DFT results

Crystal  Symmetry  System  Theory  Volume [Å³/atom]
Al3Zn5La2  P-4m2  at 3 gigapascals  HISS+SOC  19.4
RuCo3Ni2Si4  Pmm2  -  SevenNet-0 (machine-learned potential)  12.2
LiRbGeF6  P312  -  DFT-PBEsol  15.5
Mo2VZrN4  P2/m  ordered P2/m structure with 67% unlike-atom pairs  PET-OMAD-S (machine-learned potential)  10.0